Simulation summary

## CuBiOTe (P4/nmm), (100) surface, 4.0 Å film
MACE-MPA-0 (machine-learned potential) results
surface energy: 0.2 J/m2

## Hf5N6Zr(100) slab (C2/m), 6.8 Å thick layer
MACE-MPA-0 (machine-learned potential) results
surface energy: 1.4 J/m2